DFT results

[HSE06@PBE] orthorhombic niobia (Nb2O5) (#65): calculated minimum direct band gap = 4.045 eV; vs experiment: Nb2O5 (orthorhombic, Pbam): band gap = 3.5 eV
[TASK] trigonal Sn2GeSeTe2 (#156), [1-100]–[0001] shear strain: +3%: calculated minimum direct band gap = 0.773 eV
[HSE06@PBE] tetragonal Ge5SiN8 (#82): calculated minimum direct band gap = 3.855 eV
[HSE06@PBE] alpha-diselenium dibromide: calculated minimum direct band gap = 2.175 eV